First-principles data

Calculations on the dissociative (e,2e) reaction of gas-phase AlCl(NH3) leading to neutral Al(NH3) and the Cl⁺ ion with PBE0-D3(BJ)//ωB97X-D3(BJ) (remark: not checked against measurements; a structure keeps a stray imaginary mode) yield a reaction threshold energy from thermochemistry at 0 K of 18.01 eV.

With ωB97M-V//ωB97X-D3(BJ), we obtain for the gas-phase dissociative electron attachment e⁻ + PtCl → Pt + Cl⁻ (remark: not checked against measurements; a ground state's spin is unsure) a reaction threshold energy from thermochemistry at 0 K of -0.18 eV.

Calculations on the gas-phase DEA reaction SiHBr + e⁻ → SiBr + H⁻ with CCSD(T)//ωB97X-D3(BJ) (remark: not checked against measurements) yield a reaction threshold energy from thermochemistry at 0 K of 2.35 eV.

Calculations on the gas-phase ion-pair formation e⁻ + SiF2(OSiMe3) → SiF(OSiMe3)⁺ + F⁻ + e⁻ with r2SCAN-D4//ωB97X-D3(BJ) (remark: not checked against measurements) yield a reaction threshold energy from thermochemistry at 0 K of 10.30 eV.

Calculations on e + PHBr2 → Br + PHBr+ + 2e (dissociative ionization, gas phase) with CCSD(T)//ωB97X-D3(BJ) (remark: not checked against measurements) yield a reaction threshold energy from thermochemistry at 0 K of 11.50 eV.

With B2GP-PLYP-D3(BJ)//ωB97X-D3(BJ), we obtain for the gas-phase dissociative electron attachment e⁻ + ZrCpH3 → ZrH3⁻ + Cp (remark: not checked against measurements; a ground state's spin is unsure) a reaction threshold energy from thermochemistry at 0 K of 4.23 eV.

Calculations on the gas-phase dissociative ionization e⁻ + Ir(thd)(CO) → Ir(thd) + CO⁺ + 2 e⁻ (thd: 2,2,6,6-tetramethyl-3,5-heptanedionato) with B2GP-PLYP-D3(BJ)//ωB97X-D3(BJ) (remark: not checked against measurements) yield a reaction threshold energy from thermochemistry at 0 K of 17.30 eV.

With B2GP-PLYP-D3(BJ)//ωB97X-D3(BJ), we obtain for e + La(OH)2 → OH + La(OH)+ + 2e (dissociative ionization, gas phase) (remark: not checked against measurements) a reaction threshold energy from thermochemistry at 0 K of 10.62 eV.

Calculations on the dissociative (e,2e) reaction of gas-phase RuH(CO) leading to neutral Ru(CO) and the H⁺ ion with CCSD(T)//ωB97X-D3(BJ) (remark: not checked against measurements) yield a reaction threshold energy from thermochemistry at 0 K of 16.48 eV.

With B2GP-PLYP-D3(BJ)//ωB97X-D3(BJ), we obtain for the dissociative (e,2e) reaction of gas-phase NiHCl leading to neutral NiCl and the H⁺ ion (remark: not checked against measurements; spin-contaminated; an electronic state is unsure) a reaction threshold energy from thermochemistry at 0 K of 16.46 eV.

With r2SCAN-D4//ωB97X-D3(BJ), we obtain for the process e⁻ + Sb(CF3)Cl2 → SbCl2 + CF3⁻ (dissociative attachment, gas phase) (remark: not checked against measurements) a reaction threshold energy from thermochemistry at 0 K of 0.59 eV.

Calculations on the dissociative (e,2e) reaction of gas-phase HfF2Cl leading to neutral HfF2 and the Cl⁺ ion with r2SCAN-D4//ωB97X-D3(BJ) (remark: not checked against measurements; the spin-orbit correction may lower a closed shell slightly too much) yield a reaction threshold energy from thermochemistry at 0 K of 18.40 eV.

With PBE0-D3(BJ)//ωB97X-D3(BJ), we obtain for the gas-phase dissociative ionization e⁻ + GaMe2Cl → GaMe2 + Cl⁺ + 2 e⁻ (remark: not checked against measurements) a reaction threshold energy from thermochemistry at 0 K of 17.64 eV.

Calculations on the dissociative (e,2e) reaction of gas-phase NHCl2 leading to neutral NHCl and the Cl⁺ ion with PBE0-D3(BJ)//ωB97X-D3(BJ) (remark: not checked against measurements) yield a reaction threshold energy from thermochemistry at 0 K of 14.92 eV.

With r2SCAN-D4//ωB97X-D3(BJ), we obtain for the gas-phase dissociative ionization e⁻ + EtCp → C5H4⁺ (SMILES [C]1C=CC=C1) + C2H5 + 2 e⁻ (parent molecule: ethylcyclopentadienyl radical) (remark: not checked against measurements) a reaction threshold energy from thermochemistry at 0 K of 12.53 eV.

Calculations on the electron-attachment-induced fragmentation of vapor-phase CoH2Cl into CoH2⁻ and neutral Cl with r2SCAN-D4//ωB97X-D3(BJ) (remark: not checked against measurements; a ground state's spin is unsure; a species has a lower, rearranged form) yield a reaction threshold energy from thermochemistry at 0 K of 1.20 eV.

With PBE0-D3(BJ)//ωB97X-D3(BJ), we obtain for the gas-phase dissociative ionization e⁻ + SnH3(NHtBu) → SnH2(NHtBu) + H⁺ + 2 e⁻ (remark: not checked against measurements) a reaction threshold energy from thermochemistry at 0 K of 16.53 eV.

With PBE0-D3(BJ)//ωB97X-D3(BJ), we obtain for the gas-phase dissociative electron attachment e⁻ + Si(NMe2)4 → Si(NMe2)3⁻ + NMe2 (remark: not checked against measurements) a reaction threshold energy from thermochemistry at 0 K of 3.09 eV.

With CCSD(T)//ωB97X-D3(BJ), we obtain for the gas-phase dissociative electron attachment e⁻ + SOF2 → SF2⁻ + O (remark: not checked against measurements) a reaction threshold energy from thermochemistry at 0 K of 4.03 eV.

With r2SCAN-D4//ωB97X-D3(BJ), we obtain for the gas-phase dissociative electron attachment e⁻ + TeH(SMe) → TeH + SMe⁻ (remark: not checked against measurements) a reaction threshold energy from thermochemistry at 0 K of 0.31 eV.

Calculations on the gas-phase ion-pair formation e⁻ + YOCl → YCl⁺ + O⁻ + e⁻ with B2GP-PLYP-D3(BJ)//ωB97X-D3(BJ) (remark: not checked against measurements) yield a reaction threshold energy from thermochemistry at 0 K of 11.73 eV.

With B2GP-PLYP-D3(BJ)//ωB97X-D3(BJ), we obtain for the gas-phase dissociative ionization e⁻ + AlCl2(OEt) → AlCl(OEt)⁺ + Cl + 2 e⁻ (remark: not checked against measurements) a reaction threshold energy from thermochemistry at 0 K of 12.20 eV.

With ωB97M-V//ωB97X-D3(BJ), we obtain for the gas-phase dissociative electron attachment e⁻ + RhO3 → RhO2⁻ + O (remark: not checked against measurements; the double hybrid and the other functionals disagree; spin-contaminated) a reaction threshold energy from thermochemistry at 0 K of 0.12 eV.

Calculations on the dissociative (e,2e) reaction of gas-phase NiOBr leading to neutral NiBr and the O⁺ ion with ωB97M-V//ωB97X-D3(BJ) (remark: not checked against measurements; the double hybrid and the other functionals disagree) yield a reaction threshold energy from thermochemistry at 0 K of 16.91 eV.

Calculations on the electron-impact fragmentation of FeF(CO)4 gas into the cation Fe(CO)4⁺ and the atomic anion F⁻ with PBE0-D3(BJ)//ωB97X-D3(BJ) (remark: not checked against measurements; a ground state's spin is unsure) yield a reaction threshold energy from thermochemistry at 0 K of 7.72 eV.

With ωB97M-V//ωB97X-D3(BJ), we obtain for the gas-phase ion-pair formation e⁻ + HfCp(NH2)3 → HfCp(NH2)2⁺ + NH2⁻ + e⁻ (remark: not checked against measurements) a reaction threshold energy from thermochemistry at 0 K of 9.22 eV.

Calculations on the dissociative (e,2e) reaction of gas-phase WHCl5 leading to neutral WCl5 and the H⁺ ion with PBE0-D3(BJ)//ωB97X-D3(BJ) (remark: not checked against measurements) yield a reaction threshold energy from thermochemistry at 0 K of 14.94 eV.

With PBE0-D3(BJ)//ωB97X-D3(BJ), we obtain for the gas-phase dissociative ionization e⁻ + InH2(OSiMe3) → InH2⁺ + OSiMe3 + 2 e⁻ (remark: not checked against measurements) a reaction threshold energy from thermochemistry at 0 K of 10.64 eV.

Calculations on e + IrCl(CO)2 → Cl + Ir(CO)2+ + 2e (dissociative ionization, gas phase) with PBE0-D3(BJ)//ωB97X-D3(BJ) (remark: not checked against measurements; a ground state's spin is unsure) yield a reaction threshold energy from thermochemistry at 0 K of 12.45 eV.

Calculations on the gas-phase dissociative ionization e⁻ + CH2=CHCN → CHCHCN⁺ (rearranged) + H + 2 e⁻ (parent molecule: acrylonitrile) with CCSD(T)//ωB97X-D3(BJ) yield a reaction threshold energy from thermochemistry at 0 K of 13.83 eV.

Calculations on the gas-phase dissociative electron attachment e⁻ + Al(NMe2)3 → Al(NMe2)2 + NMe2⁻ with r2SCAN-D4//ωB97X-D3(BJ) (remark: not checked against measurements) yield a reaction threshold energy from thermochemistry at 0 K of 3.23 eV.

Calculations on the gas-phase dissociative electron attachment e⁻ + IrMe(CO) → IrMe⁻ + CO with CCSD(T)//ωB97X-D3(BJ) (remark: not checked against measurements) yield a reaction threshold energy from thermochemistry at 0 K of 1.02 eV.